First-principles data

At the LDA level, hexagonal ScFeGe in P-62m shows an electronic DOS in a window of about ±0.2 eV centered on the Fermi energy of 0.704 states/eV per atom.

According to LDA, monoclinic LiMgGa2 in P2/m has an electronic DOS in a window of about ±0.4 eV centered on the Fermi energy of 0.314 states/eV per atom.

At the PET-OMat-S (machine-learned potential) level, coesite (SiO2) in C2/c (+2.25% biaxial strain in the (001) plane, other dimensions held) shows an E(ε) − E(0) of 9.192 meV atom⁻¹ and an average in-plane stress (tensile positive) of 5.620 GPa.

According to PBEsol, rocksalt ZnS has a formation energy from the elements of -0.5 eV/atom. When ZnS (cubic, F-43m) is measured, the formation enthalpy is -205.2 kJ/mol, or -1.063 eV/atom (298 K).

At the r²SCAN+rVV10 level, hexagonal ordered InSe0.5S0.5 in P-6m2 (remark: without LO-TO splitting) shows a highest Γ-point phonon frequency of 281 1/cm.

At the PBEsol level, orthorhombic Na2YS2F in Cmmm shows a calculated minimum vertical band gap of 1.666 eV.

According to PBE+D4, Cd2ZnCl6 in P-3m1 (+4.5% uniaxial strain along [11-20]) (remark: doubtful) has an orientationally averaged effective hole mass (harmonic average) of 1.356 m_0.

At the MACE-MPA-0 (machine-learned potential) level, monoclinic ordered Hf0.5Ti0.5O2 in Pc (+3.6% uniaxial strain along [010]) shows an E(ε) − E(0) of 8.295 meV atom⁻¹ and a σ (uniaxial, tension positive) of 6.156 GPa.